According to r2SCAN, monoclinic LiPtF5 (lithium platinum fluoride) (#15) has an electron density of states mass of 4.8 m_e, an effective density of conduction states at 300 K of 2.6e+20 per cm³, a distance to the next conduction band of 1.93 eV, a hole mass of 7.5 m_e, a hole density of states mass of 6.6 m_e and an effective density of valence states at 300 K of 4.2e+20 per cm³. At the r2SCAN level, monoclinic Y2AuSi2 (yttrium gold silicide) (#12) shows a log moment slope with log volume of 2.03 and a hydrostatic bulk modulus of 98.5 GPa. At the r2SCAN level, tetragonal sodium zinc orthophosphate (#82) shows an electron effective mass of 0.51 m_e. According to r2SCAN, CaScAu4Ga2 (R-3m) has a states at the Fermi level of 0.38 per eV per atom. According to r2SCAN+rVV10, K2Po (Fm-3m) has an electron density of states mass of 0.26 m_e, an effective density of conduction states at 300 K of 3.4e+18 per cm³, a distance to the next conduction band of 3.13 eV, a hole mass of 11 m_e, a hole density of states mass of 40 m_e and an effective density of valence states at 300 K of 6.4e+21 per cm³. According to r2SCAN, Ca2AuSi2 (C2/m) has a states at the Fermi level of 0.32 per eV per atom. At the r2SCAN+rVV10 level, monoclinic CsLiPbS2 (cesium lithium lead sulfide) (#12) shows a volume of 30 Å³/atom. According to r2SCAN+rVV10, rock-salt plutonium bismuthide has a reflectance (450 nm) of 34 %, a reflectance (550 nm) of 34 %, a reflectance (633 nm) of 41 % and a reflectance (650 nm) of 42 %.